First-principles data

Formula & Symmetry & Case & Theory & Remark & EA [eV] & observed \\
\hline
monoclinic Si₅C₃Ge₂ & C2, No. 5 & (100) surface, 7.6-Å-thick slab & PBEsol & - & 4.34 & - \\
orthorhombic LaSO & Cmce, No. 64 & (110) surface, 5.4-Å-thick slab & PBEsol & - & 1.88 & - \\
trigonal gallium aluminum nitride Ga₂AlN₃ & P3m1, No. 156 & (11-20) surface, 9.5-Å-thick slab & RPBE & - & 3.74 & - \\
tetragonal ordered AgIn₀.₅Al₀.₅Se₂ & I-4, No. 82 & (100) surface, 12.0-Å-thick slab & HSE06@PBE & - & 5.11 & - \\
Ge₂SiH & - & atomically thin sheet, fluorine replacing the outermost hydrogen & HSE06 & - & 6.05 & - \\
trigonal InGa₂As₂Sb & P3m1, No. 156 & (11-20) surface, 6.4-Å-thick slab & PBE & - & 4.49 & - \\
rhombohedral Bi₂Te₂S & R-3m, No. 166 & atomically thin sheet, 2-layer & PBE+D3 & - & 4.54 & - \\
monoclinic ordered Hf₀.₅Zr₀.₅SSe & Cm, No. 8 & atomically thin sheet, 2-layer & LDA & doubtful & 5.72 & - \\
trigonal indium gallium aluminum phosphide InGaAlP₃ & P3m1, No. 156 & (11-20) surface, 7.9-Å-thick slab & PBE+D3 & - & 4.12 & - \\
wurtzite InSb & - & (10-10) surface, 15.9-Å-thick slab & PBE & - & 4.14 & InSb (phase not stated): electron affinity = 4.59 eV (77 K) \\
In2SeS & - & Te substituting for Se in a sheet, 1 in 9 & PBE & doubtful & 4.44 & - \\
YNbO4 & P2/c & (001) surface, 10.6 Å film & HSE06@PBE & - & 2.94 & - \\
CaPbTe2 & R-3m & (11-20) surface, 9.0 Å film & PBE0@PBE & - & 2.66 & - \\
orthorhombic ordered Sc₀.₈Al₀.₂N & Immm, No. 71 & (010) surface, 4.4-Å-thick slab & LAK & - & 2.28 & - \\
trigonal GaAlNP & P3m1, No. 156 & (11-20) surface, 5.2-Å-thick slab & LDA & - & 4.09 & - \\
monoclinic KSbSe₂ & P2/c, No. 13 & (001) surface, 12.5-Å-thick slab & LDA & - & 4.14 & - \\
monoclinic ordered Mg₀.₅Zn₀.₅O & C2/m, No. 12 & (010) surface, 7.5-Å-thick slab & PBEsol & - & 4.00 & - \\
orthorhombic indium gallium arsenide InGa₂As₃ & Imm2, No. 44 & (100) surface, 6.1-Å-thick slab & PBEsol & - & 4.73 & - \\
orthorhombic rubidium gold oxide RbAuO₂ & Cmcm, No. 63 & (100) surface, 7.1-Å-thick slab & PBE & - & 2.87 & - \\
Hf₃S₅Te & - & atomically thin sheet & PBE & - & 4.92 & - \\
As₂Se₃ & - & atomically thin sheet & HSE06 & - & 4.46 & - \\
trigonal ordered In₀.₅Ga₀.₅As₀.₅Sb₀.₅ & P3m1, No. 156 & (11-20) surface, 6.4-Å-thick slab & PBE+D3 & - & 4.50 & - \\
SnGeBi4Te8 & C2/m & sheet, 2 layers & r2SCAN+rVV10 & - & 4.30 & - \\
Ba2Te3 & I41md & (110) surface, 4.7 Å film & rSCAN & - & 2.96 & - \\
2H-WTe2 & P63/mmc & sheet, 3 layers & HSE06@PBE & - & 3.39 & - \\
RbC2N3 & Pbcm & (100) surface, 8.6 Å film & rSCAN & - & 1.57 & - \\
monoclinic zirconium tin sulfide ZrSnS₄ & P2/m, No. 10 & atomically thin sheet, 2-layer & rev-vdW-DF2 & - & 6.64 & - \\
rhombohedral lead cadmium selenide PbCdSe₂ & R-3m, No. 166 & (11-20) surface, 8.3-Å-thick slab & HSE06@PBE & - & 3.60 & - \\
rhombohedral TlGaSeTe & R3m, No. 160 & atomically thin sheet, 1 monolayer & r2SCAN+D3(BJ) & doubtful & 3.70 & - \\
strontium telluride SrTe & - & slab cut parallel to the (001) plane, thickness of about 13 Å, with substitution of the outermost Sr by Sn & PBE & - & 4.05 & - \\
6H-CdI2 & P-3m1 & sheet, 1 layer & r2SCAN+D3(BJ) & - & 3.72 & - \\
trigonal ordered In₀.₅Ga₀.₅S₀.₅Se₀.₅ & P3m1, No. 156 & atomically thin sheet, 1 monolayer & LDA & doubtful & 4.74 & - \\